Calculated properties

According to PBEsol, GaB₅P₆ in P3m1, No. 156 has a ΔHf of -0.3 eV atom⁻¹.
According to optB88-vdW, GeSb₄STe₆ in P3̄m1, No. 164 (remark: doubtful: it includes the strain energy of another functional's geometry) has a ΔHf of -0.2 eV atom⁻¹.